{"compound": "orthorhombic tritantalum pentanitride", "system": "Nb substitutional on Ta, site 8f at 0 0.13 0.56, in equilibrium with the phases into which the crystal would decompose", "method": "r2SCAN with HSE06 band edges", "ΔEf(q = +2) with the Fermi energy at the VBM [eV]": 0.99, "ΔEf(q = 0) with the Fermi energy at the VBM [eV]": 0.53, "ΔEf(q = -1) with the Fermi energy at the VBM [eV]": 3.17, "ΔEf(q = -2) with the Fermi energy at the VBM [eV]": 5.89}
{"compound": "V₂O₃(SeO₄)₂", "space_group": "C2/c", "system": "Dy substitutional on vanadium, in equilibrium with the phases into which the crystal would decompose", "method": "r2SCAN with HSE06 band edges", "ΔEf(q = +2) with the Fermi energy at the VBM [eV]": -0.14, "ΔEf(q = +1) with the Fermi energy at the VBM [eV]": 0.20, "ΔEf(q = -1) with the Fermi energy at the VBM [eV]": 5.86, "ΔEf(q = -2) with the Fermi energy at the VBM [eV]": 7.72}
{"compound": "trirutile zinc antimonate", "system": "W substitutional on Sb, in the growth that favours it most", "method": "r2SCAN with HSE06 band edges", "remark": "further charges may be stable", "ΔEf(q = +1) with the Fermi energy at the VBM [eV]": -2.11, "ΔEf(q = 0) with the Fermi energy at the VBM [eV]": 0.50}
{"compound": "cubic trihafnium tetranitride", "system": "vacancy on the N sublattice, in equilibrium with the phases into which the crystal would decompose", "method": "r2SCAN with HSE06 band edges", "remark": "further charges may be stable", "ΔEf(q = +3) with the Fermi energy at the VBM [eV]": 0.00}
{"compound": "titanium tin oxide TiSnO₃", "space_group": "P2₁/m", "system": "vanadium substitutional on Ti, in the growth that favours it most", "method": "r2SCAN+rVV10 with HSE06 band edges", "remark": "further charges may be stable", "ΔEf(q = +1) with the Fermi energy at the VBM [eV]": -0.88, "ΔEf(q = 0) with the Fermi energy at the VBM [eV]": 0.18}
{"compound": "zinc rhodate (ZnRh₂O₄)", "space_group": "Fd3̄m", "system": "vanadium substitutional on Rh, in the growth that favours it most", "method": "r2SCAN with HSE06 band edges", "ΔEf(q = +2) with the Fermi energy at the VBM [eV]": -1.03, "ΔEf(q = +1) with the Fermi energy at the VBM [eV]": -0.63}
{"compound": "barylite-1O (BaBe₂Si₂O₇)", "system": "Ni substitutional on Be, in the growth that favours it most", "method": "r2SCAN with HSE06 band edges", "ΔEf(q = +2) with the Fermi energy at the VBM [eV]": -1.30, "ΔEf(q = +1) with the Fermi energy at the VBM [eV]": -1.18}
{"compound": "Ruddlesden-Popper distrontium stannate", "space_group": "I4/mmm", "system": "Al substitutional on Sn, in the growth that favours it most", "method": "r2SCAN with HSE06 band edges", "remark": "further charges may be stable", "ΔEf(q = 0) with the Fermi energy at the VBM [eV]": 0.93}